Simulation summary

We ran MGGAC on ordered Zn2Si0.5Ge0.5O4 [I-4, tetragonal] and found that its hole mass (harmonic mean over directions) is 2.881 m_e.
When AgGaSTe [I2_12_12_1, orthorhombic] is calculated with DFT (r2SCAN) (remark: doubtful), the hole mass (harmonic mean over directions) is 0.586 m_e.